PBEsol predicts that SrCaAsI (space group Pmm2, no. 25) (biaxially strained by +1% in the (001) plane) has a calculated smallest direct gap of 1.030 eV. HSE06 predicts that tetragonal barium titanate (biaxially strained by +2.4% in the (110) plane) has a calculated smallest direct gap of 3.706 eV. As measured, unstrained BaTiO3 (tetragonal, P4mm) has a smallest direct gap of 3.05 eV (single crystal, 298 K, from k^2 extrapolation, optical absorption edge).